Simulation summary

CrB-type VB
functional: DFT-PBEsol
bulk modulus K: 289 GPa

orthorhombic Ti2CuAl3 (space group Cmmm)
functional: PET-OMat-S (machine-learned potential)
bulk modulus K: 113 GPa